Simulation summary

According to r2SCAN meta-GGA, a Ga atom (neighbours O at 1.88, 1.94, 2.11 and 2.12 Å; nearest metal Ga at 2.87 Å; 1.88 Å from the defect) with the most spin in its sphere at an O vacancy (charge +1; the missing O was bonded to 2 In and 1 Ga; nearest metals Ga at 1.9 Å, In at 2.7 Å, Ga at 3.0 Å, Ga at 3.2 Å and In at 3.2 Å) in indium gallium oxide (amorphous, 1 In per 2 Ga) (remark: not checked against measurements; a learned potential made the glass; it may ionize in a larger cell; this method's Ga and In couplings were 30 to 70% too small in two measured radicals; the isotropic part lacks core polarization; this form is never the stable one in HSE06) has an A_iso(⁶⁹Ga) of 3832 MHz, a smallest-magnitude principal value of the ⁶⁹Ga hyperfine tensor of 3762 MHz, a ⁶⁹Ga hyperfine coupling Ayy (intermediate-magnitude principal value) of 3767 MHz and a principal ⁶⁹Ga hyperfine coupling constant of largest magnitude of 3968 MHz.
According to transition-state theory on ωB97M-V//r2SCAN+rVV10, HfCl4 adsorbed on a full inhibitor layer of (dimethylamino)trimethylsilane (bound by SiMe3(NMe2) + H* → SiC3H9* + C2H7N; 2.7 per nm²) on amorphous Al2O3 with 7.2 OH per nm² (1.11 nm² cell, gas at 10 Pa) (remark: not checked against measurements; one patch of a glass that a learned potential made; the slab has a lower form; with estimated vibrations) has a log₁₀ of the equilibrium fractional surface coverage of the undissociated molecule at 250 °C, reactions excluded of -4.1.
At the ωB97M-V//ωB97X-D3(BJ) level, the gas-phase dissociation c-C4H2F6⁻ (much stretched) → C4H2F5⁻ (SMILES F[C]1CC(F)(F)C1(F)F) + F (parent molecule: 1,1,2,2,3,3-hexafluorocyclobutane) (remark: not checked against measurements; the ion is at best metastable) shows a 0 K dissociation energy of 2.98 eV.
According to LAK, Ni5Sb2 in C2/m (r2SCAN structure, axes b < c < a) has a ρλ product (constant mean free path, from the direction-averaged conductivity) of 10.0 ×10⁻¹⁶ Ω m².
At the ωB97M-V//ωB97X-D3(BJ) level, the gas-phase dissociative ionization e⁻ + Hf(SiCl3)Cl3 → Hf(SiCl3)Cl2 + Cl⁺ + 2 e⁻ (remark: not checked against measurements) shows a thermodynamic threshold (T = 0 K) of 18.43 eV.
According to B2GP-PLYP-D3(BJ)//ωB97X-D3(BJ), the dissociation of CHClI2 into CHI2 and Cl in the gas phase (remark: not checked against measurements) has a bond dissociation energy at 0 K of 3.06 eV.
According to DFT-LDA, a coherent rutile TiO2/SnO2 multilayer with periodic (101) stacking (2 and 1 cation planes in turn, stress-free, space group P21/c, the ideal rutile cell's axes, single domain at 0 K and fixed strain) (remark: the same calculation in r2SCAN+rVV10 missed its lab check; the rutile cell can't hold a distortion that may lower it; undoped rutile TiO2 comes out much too soft) has a k value normal to the layers between fields of ±1 MV/cm of 31.2, an induced polarization perpendicular to the layers at E = 1 MV/cm of 2.67 μC cm⁻² and a dielectric energy density under a field of 1 MV/cm applied normal to the layers of 1.34 J/cm³.
According to r2SCAN+rVV10, (cyclopentadienyl)tris(dimethylamido)hafnium adsorbed on a full inhibitor layer of 3-hexyne (bound by hexyne + H* → C6H11*; 2.5 per nm²), less one molecule per cell, on amorphous HfO2 with 6.7×10¹⁴ OH/cm² (1.19 nm² cell) (remark: not checked against measurements; one patch of a glass that a learned potential made) has an adsorption energy of the intact molecule, negative when bound of -1.08 eV.
According to PBE0-D3(BJ), the gas-phase reaction Mo(PF3)5 → Mo(PF3)4 + PF3 (remark: this method missed its lab check) has a bond dissociation enthalpy, ΔH_298 of 169.7 kJ mol⁻¹ and a reaction entropy change at 298 K, 1 bar of 160 J/(mol K).
According to optB88-vdW//r2SCAN+rVV10, the reaction Si-H* + SiH3Cl → Si-SiH2Cl* + H2 on dimerized Si(100)-(2×1) surface saturated with one H atom per dimer atom (1.18 nm² cell) (remark: not checked against measurements) has an energy change of reaction from isolated reactants to adsorbed products of -0.37 eV, a reaction energy including product desorption, relative to the separated reactants of -0.31 eV and a product desorption energy of 0.06 eV.
At the rev-vdW-DF2//r2SCAN+rVV10 level, HfCl4 adsorbed on a full inhibitor layer of (dimethylamino)trimethylsilane (bound by SiMe3(NMe2) + H* → SiC3H9* + C2H7N; 3.0 per nm²), less one molecule per cell, on hydroxylated monoclinic ZrO2(-111), with 4.5 bridging OH per nm² (1.33 nm² cell) (remark: not checked against measurements; includes a rearrangement of the surface) shows an adsorption energy of the intact molecule, negative when bound of -1.73 eV.
According to rev-vdW-DF2, CCHCHCHCC on β-Mo2N(001) with both Mo and N atoms in the terminating layer has a shortest adsorbate-to-substrate C–Mo bond distance of 2.12 Å, a longest carbon-carbon bond length in the adsorbate of 1.44 Å and a maximum C–H bond distance in the adsorbate of 1.10 Å.
At the rev-vdW-DF2 level, the reaction Hf(N(CH3)2)* + H* → Hf* + HN(CH3)2* on Si-terminated HfSi(210) (axes b < c < a) (remark: this method puts whole depositions too far uphill) shows a ΔEr (each adsorbed species calculated separately) of 0.66 eV.
According to rev-vdW-DF2, CO adsorbed on O-precovered Ru(0001) with 7.9 O atoms per nm² (1.02 nm² cell) (remark: this method missed its lab check on clean surfaces) has a surface binding energy of the adsorbate, Eb (negative if bound) of -1.65 eV and an E_ads − E_ads(clean surface), positive if weaker of 0.38 eV.
According to HSE06 on r2SCAN geometries, an O atom (of a hydroxyl; neighbours Zn at 2.03 Å (which has 4 O), In at 2.19 Å (5 O), Zn at 2.42 Å (5 O); H at 0.977 Å; 0.98 Å from the defect) at interstitial H (charge +1; as a hydroxyl; nearest metals Ga at 2.3 Å, Zn at 2.5 Å, Zn at 2.5 Å, In at 2.6 Å and Zn at 2.7 Å) in a-InGaZnO4 (remark: such values missed their lab check; a learned potential made the glass) has a ¹⁷O quadrupole coupling constant (C_Q) of -5.53 MHz and an asymmetry ηQ of the quadrupole coupling tensor of 0.84.
At the rev-vdW-DF2//r2SCAN+rVV10 level, the reaction H* → H(g) (desorption of a radical) at a surface Ga atom on otherwise adsorbate-free GaP(001) in the 2×4 mixed-dimer structure (a neighbouring P bears nothing, 2.36 nm² cell) (remark: not checked against measurements) shows an E_desorption of 1.75 eV.